{"compound": "CH3O(ads) on Mo(110) with an initial EtCp coverage of 2.3 per nm²", "system": "cell cross-section 1.75 nm^2", "method": "rev-vdW-DF2", "shortest bond from adsorbate O to surface Mo [Å]": 2.15, "C-H bond length within the adsorbate [Å]": 1.10, "C-O bond length within the adsorbate [Å]": 1.43}